DFT results

compound & symmetry & case & theory & result \\
\hline
CaMg$_{3}$Si$_{4}$O$_{12}$ & #5 & 300 K & r2SCAN & median group velocity of heat-carrying phonons along the direction of lowest thermal conductivity 3.0 km s⁻¹; median τ of heat-carrying phonons along the direction of lowest κ 6.4 ps \\
Ce$_{2}$AuP$_{2}$O & #2 & 600 K & r2SCAN & median group velocity of heat-carrying phonons along the direction of lowest thermal conductivity 1.3 km s⁻¹; median τ of heat-carrying phonons along the direction of lowest κ 10 ps \\
SrSbAsO$_{6}$ & #149 & 600 K & r2SCAN & median group velocity of heat-carrying phonons along the direction of highest thermal conductivity 2.4 km s⁻¹; κ-weighted median phonon lifetime for transport along the most conductive direction 5.1 ps \\
MgHgSe$_{2}$ & #160 & 300 K & r2SCAN+rVV10 & median group velocity of heat-carrying phonons along the direction of highest thermal conductivity 1.7 km s⁻¹; κ-weighted median phonon lifetime for transport along the most conductive direction 4.4 ps \\
Cu$_{2}$O$_{3}$ & #43 & 600 K & r2SCAN & median group velocity of heat-carrying phonons along the direction of lowest thermal conductivity 2.0 km s⁻¹; median τ of heat-carrying phonons along the direction of lowest κ 9.6 ps \\
BaSiTeO$_{6}$ & #163 & 300 K & r2SCAN & median group velocity of heat-carrying phonons along the direction of lowest thermal conductivity 2.3 km s⁻¹; median τ of heat-carrying phonons along the direction of lowest κ 17 ps \\
KLaP$_{2}$S$_{6}$ & #14 & 300 K & r2SCAN & median group velocity of heat-carrying phonons along the direction of lowest thermal conductivity 0.86 km s⁻¹; median τ of heat-carrying phonons along the direction of lowest κ 10 ps \\
BaCuCrTe$_{3}$ & #11 & 600 K & r2SCAN+rVV10 & median group velocity of heat-carrying phonons along the direction of highest thermal conductivity 1.3 km s⁻¹; κ-weighted median phonon lifetime for transport along the most conductive direction 4.8 ps \\
AuAsSe & #8 & 300 K & r2SCAN+rVV10 & median group velocity of heat-carrying phonons along the direction of lowest thermal conductivity 0.74 km s⁻¹; median τ of heat-carrying phonons along the direction of lowest κ 26 ps \\
Y3SbO3 & C2/m & at 300 K & r2SCAN & median group velocity of heat-carrying phonons along the direction of lowest thermal conductivity 1.6 km s⁻¹; median τ of heat-carrying phonons along the direction of lowest κ 7.7 ps \\
YAgOTe & #129 & 300 K & r2SCAN & median group velocity of heat-carrying phonons along the direction of highest thermal conductivity 1.7 km s⁻¹; κ-weighted median phonon lifetime for transport along the most conductive direction 1.0 ps \\
K$_{2}$LiTiAs$_{2}$ & #72 & 600 K & r2SCAN+rVV10 & median group velocity of heat-carrying phonons along the direction of lowest thermal conductivity 1.4 km s⁻¹; median τ of heat-carrying phonons along the direction of lowest κ 5.1 ps \\
K$_{2}$CuNbS$_{4}$ & #70 & 300 K & r2SCAN+rVV10 & median group velocity of heat-carrying phonons along the direction of lowest thermal conductivity 1.4 km s⁻¹; median τ of heat-carrying phonons along the direction of lowest κ 8.5 ps \\
CsZn4As3 & No. 123 & at 300 K & r2SCAN & median group velocity of heat-carrying phonons along the direction of lowest thermal conductivity 1.1 km s⁻¹; median τ of heat-carrying phonons along the direction of lowest κ 13 ps \\
T′-Pr$_{2}$CuO$_{4}$ & #139 & 300 K & r2SCAN & median group velocity of heat-carrying phonons along the direction of highest thermal conductivity 2.5 km s⁻¹; κ-weighted median phonon lifetime for transport along the most conductive direction 5.6 ps \\
GaSe2 & P-1 & at 600 K & r2SCAN+rVV10 & median group velocity of heat-carrying phonons along the direction of lowest thermal conductivity 0.89 km s⁻¹; median τ of heat-carrying phonons along the direction of lowest κ 12 ps \\
FeP$_{3}$O$_{11}$ & #15 & 300 K & r2SCAN+U & median group velocity of heat-carrying phonons along the direction of lowest thermal conductivity 1.5 km s⁻¹; median τ of heat-carrying phonons along the direction of lowest κ 5.4 ps \\
Pr$_{3}$WO$_{6}$Cl$_{3}$ & #176 & 300 K & r2SCAN & median group velocity of heat-carrying phonons along the direction of highest thermal conductivity 2.1 km s⁻¹; κ-weighted median phonon lifetime for transport along the most conductive direction 6.2 ps \\
BaPdTeO$_{6}$ & #149 & 300 K & r2SCAN & median group velocity of heat-carrying phonons along the direction of lowest thermal conductivity 1.7 km s⁻¹; median τ of heat-carrying phonons along the direction of lowest κ 16 ps \\
Sr$_{4}$PBr$_{5}$ & #12 & 300 K & r2SCAN+rVV10 & median group velocity of heat-carrying phonons along the direction of lowest thermal conductivity 0.92 km s⁻¹; median τ of heat-carrying phonons along the direction of lowest κ 6.9 ps \\
PdSe$_{2}$ & #14 & 300 K & r2SCAN+rVV10 & median group velocity of heat-carrying phonons along the direction of lowest thermal conductivity 1.1 km s⁻¹; median τ of heat-carrying phonons along the direction of lowest κ 42 ps \\
SrGe$_{4}$O$_{9}$ & #150 & 600 K & r2SCAN & median group velocity of heat-carrying phonons along the direction of highest thermal conductivity 1.7 km s⁻¹; κ-weighted median phonon lifetime for transport along the most conductive direction 0.78 ps \\
Sr$_{4}$MgSi$_{2}$N$_{6}$ & #70 & 300 K & r2SCAN & median group velocity of heat-carrying phonons along the direction of highest thermal conductivity 3.0 km s⁻¹; κ-weighted median phonon lifetime for transport along the most conductive direction 1.1 ps \\
K$_{2}$TiO$_{3}$ & #63 & 300 K & r2SCAN & median group velocity of heat-carrying phonons along the direction of highest thermal conductivity 3.7 km s⁻¹; κ-weighted median phonon lifetime for transport along the most conductive direction 0.47 ps \\
InAsSe & #62 & 300 K & r2SCAN+rVV10 & median group velocity of heat-carrying phonons along the direction of lowest thermal conductivity 1.1 km s⁻¹; median τ of heat-carrying phonons along the direction of lowest κ 37 ps \\
BaFe2Se3 & Pmc21 & at 300 K & r2SCAN+rVV10 & median group velocity of heat-carrying phonons along the direction of highest thermal conductivity 1.1 km s⁻¹; κ-weighted median phonon lifetime for transport along the most conductive direction 2.0 ps \\
ThTe$_{2}$I$_{2}$ & #12 & 300 K & r2SCAN+rVV10 & median group velocity of heat-carrying phonons along the direction of highest thermal conductivity 1.1 km s⁻¹; κ-weighted median phonon lifetime for transport along the most conductive direction 21 ps \\
BaH$_{2}$SiP$_{4}$O$_{14}$ & #2 & 300 K & r2SCAN & median group velocity of heat-carrying phonons along the direction of highest thermal conductivity 2.0 km s⁻¹; κ-weighted median phonon lifetime for transport along the most conductive direction 2.1 ps \\
K$_{2}$SiP$_{2}$ & #72 & 300 K & r2SCAN+rVV10 & median group velocity of heat-carrying phonons along the direction of lowest thermal conductivity 1.6 km s⁻¹; median τ of heat-carrying phonons along the direction of lowest κ 4.7 ps \\
YAcO2Se & No. 99 & at 600 K & r2SCAN & median group velocity of heat-carrying phonons along the direction of lowest thermal conductivity 1.8 km s⁻¹; median τ of heat-carrying phonons along the direction of lowest κ 31 ps \\
MnPtSbO$_{6}$ & #15 & 600 K & r2SCAN+U & median group velocity of heat-carrying phonons along the direction of highest thermal conductivity 2.3 km s⁻¹; κ-weighted median phonon lifetime for transport along the most conductive direction 6.2 ps \\
AuF$_{2}$ & #71 & 300 K & r2SCAN+rVV10 & median group velocity of heat-carrying phonons along the direction of lowest thermal conductivity 0.94 km s⁻¹; median τ of heat-carrying phonons along the direction of lowest κ 8.8 ps \\